Simulation summary

Q: What does binary-encounter-Bethe (BEB) theory on Hartree-Fock orbitals with an ωB97M-V threshold give for gaseous [TaF5]2 (name: tantalum pentafluoride dimer) (remark: not checked against measurements; its ionization threshold is unsure; Hartree-Fock's electronic state may differ from DFT's)?
A: The total electron-impact ionization cross section at 20 eV is 0.643 Å², the total electron-impact ionization cross section at 30 eV is 4.95 Å², the total electron-impact ionization cross section at 50 eV is 10.3 Å², the total electron-impact ionization cross section at 70 eV is 13.0 Å², the total electron-impact ionization cross section at 100 eV is 14.6 Å² and the total electron-impact ionization cross section at 200 eV is 14.1 Å².